Computed values

double perovskite WNiBa2O6 / MACE-MPA-0 (machine-learned potential) / K0: 125 GPa
Al2NP (P-4m2), +2.4% biaxial strain in the (110) plane / DFT (r2SCAN) (remark: doubtful) / N(E) within ~0.2 eV of EF: 0.050 states/eV per atom
L12 ZnPt3 (Pm-3m) / DFT (PBEsol) / K0: 248 GPa
Ag8LuKSb4 (C2/m), at 1.5 GPa / DFT (PBE) / volume: 22.2 Å³ per atom
Al4Cu3Ni (Pmmm), +3.6% uniaxial strain along [100] / TPSS (remark: doubtful: the k-mesh, or the interpolation on it, may be too coarse) / N(E) within ~0.2 eV of EF: 0.210 states/eV per atom
B2NP (Cmm2), at 3 GPa / r²SCAN+D3(BJ) / volume: 11.8 Å³ per atom
CuPt-ordered GaP0.5As0.5 (R3m) / MACE-MPA-0 (machine-learned potential) / single-crystal elastic constant C44: 36.55 GPa / Hill-averaged Poisson ratio: 0.271 / empirical Vickers hardness estimate: 6.081 GPa / longitudinal wave speed cL in a polycrystal: 5.287 km s⁻¹ / aggregate shear-wave velocity VS: 2.963 km s⁻¹ / Debye temperature from elastic constants: 349.3 K
FeNa2O4 (Cmcm), -0.8% biaxial strain in the (001) plane / PET-OMat-S (machine-learned potential) (remark: without LO-TO splitting) / highest optical phonon frequency at Γ: 862 cm^-1
ordered Hg0.25Zn0.75S0.5Se0.5 (Cm), +0.75% uniaxial strain along [100] / DFT (r2SCAN) / strain energy: 0.272 meV/atom / uniaxial stress σ (positive in tension): 0.591 GPa
TiPtS4 (P2/m) / PBE+D3(BJ) (remark: doubtful: the gap is so narrow that the bands may be inverted) / electron effective mass m*: 0.38 m_e
RbPbI2Br (Pmmm), at 1.5 GPa / DFT (r2SCAN) / maximum distance from Pb to its first-shell neighbors: 3.202 angstrom / ΔV/V: -7.785 %
TiSi3O8 (C2/m), +2.25% biaxial strain in the (010) plane, other dimensions held / DFT (LDA) / orientationally averaged effective hole mass (harmonic average): 1.712 m_e
ordered Ga0.5Al0.5N (P3m1), -1% biaxial strain in the (0001) plane / DFT (PBE) / unit cell dimension a: 3.141 angstrom / lattice parameter c: 15.49 angstrom / mass density: 4.694 g cm⁻³ / mean nearest-neighbour distance: 1.916 angstrom / shortest Ga–X distance (X in the first shell): 1.936 angstrom / maximum distance from Ga to its first-shell neighbors: 1.982 angstrom
Be4CdSTe4 (Imm2) / PBE+D3(BJ) / calculated lowest direct bandgap: 2.327 eV
MnSrF4 (I4/mcm), on the lattice of CaMnF4 / DFT (PBE) / maximum site-projected spin moment: 4.117 Bohr magnetons
ordered Ba0.5Ca0.5RuO3 (P4/mmm), at 10 GPa / DFT (r2SCAN) / volume: 11.8 Å³ per atom